| compound | space group | case | theory | result |
|---|---|---|---|---|
| Ca2HfRuO6 | Cc | (20-1) surface | r2SCAN | surface energy 1.45 J/m2 |
| YPdGe | Pmmn | - | r2SCAN | energy of formation -1.05 eV/atom |